Computed values

compound; symmetry; functional; remark; energy of mixing from LiF and CsF in the Fm-3m structure [meV/atom]
ordered Cs0.75Li0.25F; Pm-3m; GGA-PBEsol; doubtful: the cell and its end members may not have kept one structure; 268.8